DFT results

Calculations on an isolated [100] wire in vacuum, 0.81 nm in diameter, of Al3Hf [I4/mmm, No. 139] (D0₂₂ phase, 12 atoms per 1D cell, Al9Hf3, 300 K, j ∥ wire axis) with PBEsol on rescaled r2SCAN geometries (remark: not checked against measurements; functionals differ widely on its moments) yield a ballistic conductance Gb of 5.19 G₀, a ballistic conductance per unit cross-sectional area of 0.774 ×10¹⁵ S/m², an area-normalized ballistic conductance relative to bulk of 1.49 and a conductivity normalised by its bulk value at the same constant τ of 0.952. Calculations on the Zr-Ge pair (Zr_Si–Ge_Si) in low quartz (silica) (charge -1, spin 1/2, about C1 symmetry, nucleus: Zr with 5 O at 1.92 to 2.57 Å, part of the defect, 3.15 Å from the atom with the most spin) with DD-PBE0 on HSE06 geometries (remark: a lower, rearranged state exists; the isotropic part lacks core polarization) yield an axial hyperfine parameter b of ⁹¹Zr (defined by A∥ = a + 2b) of -0.27 MHz. With HSE06 on r2SCAN geometries, we obtain for an In atom (bonded to 5 O; 3.96 Å from the defect) at interstitial H (charge -1; as H on metal; nearest metals In at 1.8 Å, In at 1.9 Å, Zn at 2.7 Å, Zn at 3.4 Å and In at 3.4 Å) in non-crystalline In–Ga–Zn oxide with [In]:[Ga]:[Zn] = 5:1:3 (remark: such values missed their lab check, which had only other elements; a learned potential made the glass; usually not the lowest form at this charge; includes a lasting rearrangement of the glass) an indium-115 quadrupolar coupling C_Q of 306 MHz. With r²SCAN, we obtain for antipolar orthorhombic (Pbca) HfO2 with Y on 6.25% of the cation sites and compensating vacancies on 1.56% of the O sites (clamped to the polar phase's (111) plane at +1% biaxial strain, in its own lowest orientation, one quasi-random Hf30Y2O63 cell) (remark: not checked against measurements) a short lattice constant of the pseudocubic cell of 5.077 Å, an intermediate edge length of the pseudocubic cell of 5.103 Å and a longest pseudocubic lattice parameter of 5.258 Å. Calculations on tetragonal HfO2:Y,W (P42/nmc, 6.25% Y and 3.12% W relative to all cations) (cell and ions relaxed to zero stress, single Hf29Y2WO64 SQS cell) with r²SCAN (remark: not checked against measurements; the tetragonal cell is distorted, and is tetragonal only on average) yield a tr(ε∞)/3 of 4.72. Calculations on Ga-vacancy defect near the interface of a pseudomorphically strained Al0.5Ga0.5N epilayer on GaN(0001) (Ga-polar (0001) GaN/Al0.5Ga0.5N interface 1, 6.2 Å deep in GaN, 4 N neighbours, EF = E_VBM(GaN), referenced to α-Ga) with r²SCAN (remark: one site in one model; not checked against measurements) yield a formation energy of the 0 charge state of 7.45 eV, a formation energy of the -1 charge state of 8.37 eV, a formation energy of the -2 charge state of 9.71 eV and a formation energy of the -3 charge state of 11.46 eV. Calculations on dissociation of adsorbed W(CH3)6 into W(CH2)(CH3)5* and H* on Si-terminated WSi2(112) (tetragonal phase) bearing 3.2 N(CH3)2 per nm² (lateral cell area: 1.24 nm²) with optB88-vdW//rev-vdW-DF2 (remark: the same calculation in rev-vdW-DF2 missed its lab check on clean surfaces' barriers; the clean surface's value is doubtful) yield an ETS(covered) − ETS(clean), both relative to the gas phase of 0.54 eV. With HSE, we obtain for near-interfacial V_O in an amorphous HfO2/In2O3 bilayer, both layers amorphous (site in the amorphous HfO2 film, 1.0 Å off interface 1, bonds to 3 hafnium and 1 indium) (remark: one site in one model) a total spin moment in charge state +2 of 0.00 μ_B and a R_min(Hf-Hf) across the vacancy (charge +2) of 3.49 Å. With LC-ωPBE-D3(BJ)/SMD//B3LYP-D4, we obtain for Sc–O bond cleavage in Sc(OH)2(H2O)-OSc(OH)2(H2O) (a cluster model of Sc2O3) by H2O2 in aqueous solution with the reagent's O–O bond left intact (with 3 extra explicit water molecules and 1 M etchant, route where the new group first attaches to the metal) (remark: this method missed its lab check; the change with temperature is unreliable; the metal has fewer neighbors than in many solids, so may react far more easily than its film; the metal may hold too few waters; ωB97M-V's barriers on metals are below measured ones; forms with a further bridge, which can be much lower, were left out) a log10 of the Eyring rate constant per bond (s⁻¹) at 80 °C and 1 M etchant of 5.6. With HSE, we obtain for Co at a substitutional site (Co_C) in cubic diamond (carbon) (charge -1, spin 1, about C3v symmetry, nucleus: C with 4 C at 1.52 to 1.56 Å, 2.49 Å from the atom with the most spin, mean of 3 alike) a principal ¹³C hyperfine coupling constant of smallest magnitude of -3.33 MHz, an intermediate-magnitude principal value of the ¹³C hyperfine tensor of -5.44 MHz, a largest-magnitude principal value of the ¹³C hyperfine tensor of -5.55 MHz and a core spin-polarisation contribution to the ¹³C Fermi contact term of 0.56 MHz. Calculations on Co at an interstitial site (Co_i) in hexagonal molybdenum ditelluride with DD-RSH-CAM (remark: a lower state may be missing; less sure for a partly filled d or f shell; this method missed its lab check) yield a (1+/0) defect level above the top of the valence band of 0.42 eV, a (1+/0) defect level below the bottom of the conduction band of 0.72 eV, a (0/1-) defect level above the top of the valence band of 0.83 eV and a (0/1-) defect level below the bottom of the conduction band of 0.31 eV. Calculations on the substitutional Ni-S pair (both on Cu sites) in Cu (copper) [Fm-3m, No. 225] (separated by 3.66 Å, their lattice sites by 3.57 Å, 4 host atoms adjacent to both, 108-site supercell) with r²SCAN (remark: this method missed its lab check on indium's pairs in Cu and Ag) yield an E_bind (> 0 attractive, < 0 repulsive) of -0.025 eV. Calculations on a Rh-for-Cd substitution (Rh_Cd) in wurtzite cadmium selenide with r2SCAN+rVV10 with HSE06 band edges (remark: a charge may not be stable) yield a maximum stable charge state of 2 e. Calculations on an ordered monolayer of the phosphonic acid C18H39O3P (R-PO(OH)2 → RPO3H* + ½ H2, R = octadecyl) on bare Pd(111) surface (molecular coverage 3.81 nm⁻², 1 per periodic cell) with rev-vdW-DF2 (remark: this kind of calculation missed its lab check; r2SCAN+rVV10's magnetism here may be an artefact; such tilts were far too large) yield a tail tilt angle θ from the surface normal of 49 degrees. With r2SCAN+rVV10, we obtain for the reaction N-AlMe(OiPr)* + N2H4 → N-Al(OiPr)(NHNH2)* + CH4 (co-reactant's ligand exchange; following N-H* + AlMe2(OiPr) → N-AlMe(OiPr)* + CH4; the grafted Al is bonded to one N and two NH2 of the surface) on (0001) surface of β-Si3N4 covered with NH2 (6.0 nm⁻²) and NH (6.0 nm⁻²) (lateral cell size 1.50 nm²) (remark: not checked against measurements) an adsorption energy E_ads of the reactant (negative = exothermic) of -0.56 eV, an E_rxn (non-interacting reactants to non-interacting products) of -1.07 eV, an energy change on going from infinitely separated reactants to surface-bound products, before any desorb of -1.24 eV and a volatile by-product desorption energy of 0.17 eV. With r²SCAN, we obtain for 3C-SiC (F-43m) containing 1.5×10²¹ cm⁻³ of substitutional O_Si (3.12% of the Si sublattice) (non-SOC calculation, ordered array of charge-neutral dopants, local symmetry C2v, undoped lattice constants from r2SCAN) (remark: not checked against measurements) a minority-spin VB edge shift (doped − undoped), lowest split level of -0.085 eV, a spectral weight of the lowest VBM-derived level (minority spin) of 31 %, a ΔE_VBM (doped − undoped, 2nd-lowest sublevel, minority spin) of 0.029 eV, a VBM spectral weight in the second lowest of its split levels (minority spin) of 30 %, a change in energy on doping of the third-lowest level of the split valence band edge, minority spin of 0.148 eV and a minority-spin VB-edge spectral weight in the third-lowest split level of 26 %.